{"compound": "VRu2Ga", "space_group": "Fm-3m, #225", "method": "AM05", "DOS within ~0.4 eV of EF [states/eV per atom]": 0.326}
{"compound": "Pt2Al", "space_group": "Pnma", "system": "Pd substituting for Pt (site 2 of 2), 12.5% Pd", "method": "HSE06", "DOS within ~0.4 eV of EF [states/eV per atom]": 0.275}
{"compound": "Li2NiCuO4", "space_group": "P2/m", "system": "Co substituting for Ni, 1 in 4", "method": "r2SCAN", "DOS within ~0.4 eV of EF [states/eV per atom]": 0.192, "spin polarisation in the vicinity of the Fermi level [%]": 5.19, "M_tot per cell [μB]": 1.814, "maximum spin magnetic moment on a single atom [μB]": 0.404}
{"compound": "Heusler FeCo2Ga", "method": "MS1", "DOS within ~0.4 eV of EF [states/eV per atom]": 0.441, "spin polarisation in the vicinity of the Fermi level [%]": -0.60, "maximum spin magnetic moment on a single atom [μB]": 2.790}